BiSbTe3 (Cm) was studied in PET-MAD-S 1.6+D3(BJ) (machine-learned potential), where its G<sub>VRH</sub> equals 15.64 GPa and its polycrystalline Young's modulus (Hill) equals 39.55 GPa.
Within PET-OMAD-S (machine-learned potential), Ga3PAsSb (P3m1) is found to have a G<sub>VRH</sub> of 34.35 GPa, a polycrystalline Young's modulus (Hill) of 86.77 GPa, a C11 of 110.0 GPa, a C12 of 37.66 GPa, a C13 of 31.60 GPa and a C33 of 127.9 GPa.
Within SevenNet-0 (machine-learned potential), triclinic ordered BeSi<sub>0.5</sub>Ge<sub>0.5</sub>AsP (#1) is found to have a G<sub>VRH</sub> of 23.17 GPa, a polycrystalline Young's modulus (Hill) of 62.48 GPa and a largest normal-mode wavenumber at the simulation cell's Brillouin-zone center of 490.3 cm⁻¹.
Within PET-OMat-S (machine-learned potential), Nb2Mo2SeS5 (Pm) is found to have a G<sub>VRH</sub> of 52.24 GPa, a polycrystalline Young's modulus (Hill) of 128.8 GPa, a largest normal-mode wavenumber at the simulation cell's Brillouin-zone center of 417.2 cm⁻¹, a formation energy referenced to the P21/m phases of NbMoSe<sub>3</sub> and NbMoS<sub>3</sub> of 6.697 meV atom⁻¹, a ν<sub>VRH</sub> of 0.232 and an aggregate compressional wave velocity V<sub>P</sub> of 5.105 km s⁻¹.
Within PET-MAD-S 1.6 (machine-learned potential), tetragonal MgY<sub>2</sub>Sb<sub>2</sub> (#127) is found to have a G<sub>VRH</sub> of 35.84 GPa, a polycrystalline Young's modulus (Hill) of 87.77 GPa, a C11 of 79.32 GPa, a C12 of 31.37 GPa, a C13 of 39.00 GPa and a C33 of 108.7 GPa.
rhombohedral ordered CdAl<sub>0.5</sub>In<sub>1.5</sub>O<sub>4</sub> (#166) was studied in MACE-MPA-0 (machine-learned potential), where its G<sub>VRH</sub> equals 49.41 GPa, its polycrystalline Young's modulus (Hill) equals 131.9 GPa, its largest normal-mode wavenumber at the simulation cell's Brillouin-zone center equals 597.8 cm⁻¹, its formation energy referenced to the Fd-3m phases of CdIn<sub>2</sub>O<sub>4</sub> and CdAl<sub>2</sub>O<sub>4</sub> equals 27.28 meV atom⁻¹, its ν<sub>VRH</sub> equals 0.335 and its aggregate compressional wave velocity V<sub>P</sub> equals 5.585 km s⁻¹.
monoclinic AgCu<sub>6</sub> (#12) was studied in PET-OMAD-S (machine-learned potential), where its G<sub>VRH</sub> equals 44.01 GPa, its polycrystalline Young's modulus (Hill) equals 120.1 GPa, its ν<sub>VRH</sub> equals 0.364, its aggregate compressional wave velocity V<sub>P</sub> equals 4.636 km s⁻¹, its polycrystalline shear wave velocity equals 2.144 km s⁻¹ and its θ<sub>D</sub> from the mean sound velocity equals 313.0 K.
cubic barium disilicide (BaSi<sub>2</sub>) (#212) was studied in PBE, where its G<sub>VRH</sub> equals 33.42 GPa, its polycrystalline Young's modulus (Hill) equals 82.74 GPa, its C11 equals 83.74 GPa, its C12 equals 37.04 GPa, its C44 equals 42.50 GPa and its ν<sub>VRH</sub> equals 0.238.
Within PET-OMat-S (machine-learned potential), monoclinic ordered Ta<sub>0.6</sub>Nb<sub>0.4</sub>C (#12) is found to have a G<sub>VRH</sub> of 174.8 GPa, a polycrystalline Young's modulus (Hill) of 439.6 GPa and a ν<sub>VRH</sub> of 0.257.
Within MACE-MPA-0 (machine-learned potential), MgZnSe2 (P63mc) is found to have a G<sub>VRH</sub> of 20.47 GPa, a polycrystalline Young's modulus (Hill) of 54.09 GPa, a C11 of 80.73 GPa, a C12 of 40.06 GPa, a C13 of 30.94 GPa and a C33 of 88.12 GPa.
trigonal ordered Al<sub>0.5</sub>In<sub>0.5</sub>I<sub>3</sub>O<sub>9</sub> (#143) was studied in SevenNet-0+D3(BJ) (machine-learned potential), where its G<sub>VRH</sub> equals 15.51 GPa, its polycrystalline Young's modulus (Hill) equals 39.87 GPa, its largest normal-mode wavenumber at the simulation cell's Brillouin-zone center equals 780.0 cm⁻¹, its formation energy referenced to the P63 phases of AlI<sub>3</sub>O<sub>9</sub> and InI<sub>3</sub>O<sub>9</sub> equals 0.921 meV atom⁻¹, its ν<sub>VRH</sub> equals 0.285 and its aggregate compressional wave velocity V<sub>P</sub> equals 3.194 km s⁻¹.
Within MACE-MPA-0 (machine-learned potential), orthorhombic WSiC<sub>2</sub> (#31) is found to have a G<sub>VRH</sub> of 89.36 GPa, a polycrystalline Young's modulus (Hill) of 230.4 GPa, a ν<sub>VRH</sub> of 0.289, an aggregate compressional wave velocity V<sub>P</sub> of 5.946 km s⁻¹, a polycrystalline shear wave velocity of 3.237 km s⁻¹ and a θ<sub>D</sub> from the mean sound velocity of 476.5 K.
Within PBE, KLuF4 (R-3m) is found to have a G<sub>VRH</sub> of 27.28 GPa, a polycrystalline Young's modulus (Hill) of 69.76 GPa, a C11 of 100.8 GPa, a C12 of 50.41 GPa and a C13 of 26.82 GPa.
Within PBEsol, AlIn3P4 (P-43m) is found to have a G<sub>VRH</sub> of 35.13 GPa, a polycrystalline Young's modulus (Hill) of 90.58 GPa, a formation energy referenced to the F-43m phases of InP and AlP of 7.602 meV atom⁻¹, a ν<sub>VRH</sub> of 0.289, an empirical-model Hv of 5.305 GPa and an aggregate compressional wave velocity V<sub>P</sub> of 5.261 km s⁻¹.
Within GFN1-xTB (tight binding), orthorhombic ordered Ga<sub>0.5</sub>Al<sub>0.5</sub>As<sub>0.75</sub>P<sub>0.25</sub> (#42) is found to have a G<sub>VRH</sub> of 31.48 GPa, a polycrystalline Young's modulus (Hill) of 81.08 GPa, a formation energy referenced to the P-4m2 phases of GaAlAs<sub>2</sub> and GaAlP<sub>2</sub> of -18.52 meV atom⁻¹, a ν<sub>VRH</sub> of 0.288, an empirical-model Hv of 4.754 GPa and an aggregate compressional wave velocity V<sub>P</sub> of 5.046 km s⁻¹.
orthorhombic Li<sub>9</sub>BiSb<sub>2</sub> (#71) was studied in PET-OMAD-S+D3(BJ) (machine-learned potential), where its G<sub>VRH</sub> equals 27.09 GPa, its polycrystalline Young's modulus (Hill) equals 65.37 GPa, its largest normal-mode wavenumber at the simulation cell's Brillouin-zone center equals 432.8 cm⁻¹, its formation energy referenced to the Fm-3m phases of Li<sub>3</sub>Sb and Li<sub>3</sub>Bi equals 1.188 meV atom⁻¹, its ν<sub>VRH</sub> equals 0.207 and its aggregate compressional wave velocity V<sub>P</sub> equals 4.059 km s⁻¹.
Within Stillinger-Weber (force field), tetragonal ordered ZnS<sub>0.8</sub>Te<sub>0.2</sub> (#119) is found to have a G<sub>VRH</sub> of 26.64 GPa, a polycrystalline Young's modulus (Hill) of 72.60 GPa, a C11 of 159.6 GPa, a C12 of 62.03 GPa, a C13 of 67.62 GPa and a C33 of 99.36 GPa.
Within PET-OMat-S (machine-learned potential), CsCl-type ScRu is found to have a G<sub>VRH</sub> of 44.43 GPa, a polycrystalline Young's modulus (Hill) of 120.3 GPa, a C11 of 214.4 GPa, a C12 of 98.12 GPa, a C44 of 37.07 GPa and a ν<sub>VRH</sub> of 0.354. Experimentally, it has a Young's modulus of 155 GPa (B2).
Within PET-OMat-S (machine-learned potential), orthorhombic ordered PdGe<sub>0.5</sub>Si<sub>0.5</sub> (#31) is found to have a G<sub>VRH</sub> of 44.83 GPa, a polycrystalline Young's modulus (Hill) of 121.0 GPa, a ν<sub>VRH</sub> of 0.350, an aggregate compressional wave velocity V<sub>P</sub> of 4.862 km s⁻¹, a polycrystalline shear wave velocity of 2.336 km s⁻¹ and a θ<sub>D</sub> from the mean sound velocity of 311.3 K.
Within PET-OMAD-S (machine-learned potential), hexagonal RbBa<sub>2</sub>PCl<sub>2</sub> (#187) is found to have a G<sub>VRH</sub> of 14.78 GPa, a polycrystalline Young's modulus (Hill) of 37.21 GPa, a C11 of 48.44 GPa, a C12 of 20.51 GPa, a C13 of 10.31 GPa and a C33 of 52.54 GPa.
Within PET-MAD-S 1.6 (machine-learned potential), orthorhombic InB<sub>2</sub>N<sub>3</sub> (#36) is found to have a G<sub>VRH</sub> of 183.4 GPa, a polycrystalline Young's modulus (Hill) of 461.3 GPa, a largest normal-mode wavenumber at the simulation cell's Brillouin-zone center of 1037 cm⁻¹, a formation energy referenced to the P63mc phases of InN and BN of 248.7 meV atom⁻¹, a ν<sub>VRH</sub> of 0.257 and an aggregate compressional wave velocity V<sub>P</sub> of 9.632 km s⁻¹.
Within SevenNet-0 (machine-learned potential), cubic ordered Mg<sub>2</sub>Sn<sub>0.5</sub>Si<sub>0.5</sub>O<sub>4</sub> (#216) is found to have a G<sub>VRH</sub> of 71.35 GPa, a polycrystalline Young's modulus (Hill) of 183.7 GPa, a C11 of 215.6 GPa, a C12 of 107.6 GPa and a C44 of 85.99 GPa.
orthorhombic ordered Sn<sub>0.5</sub>Si<sub>0.5</sub>O<sub>2</sub> (#65) was studied in SevenNet-l3i5 (machine-learned potential), where its G<sub>VRH</sub> equals 122.1 GPa and its polycrystalline Young's modulus (Hill) equals 308.1 GPa.
Within SevenNet-0 (machine-learned potential), monoclinic ordered Sn<sub>0.25</sub>Si<sub>0.5</sub>Ge<sub>0.25</sub>O<sub>2</sub> (#6) is found to have a G<sub>VRH</sub> of 131.8 GPa, a polycrystalline Young's modulus (Hill) of 335.2 GPa, a largest normal-mode wavenumber at the simulation cell's Brillouin-zone center of 861.0 cm⁻¹ and a formation energy referenced to the P2/m phases of SnSi<sub>3</sub>O<sub>8</sub> and SnGe<sub>3</sub>O<sub>8</sub> of 14.47 meV atom⁻¹.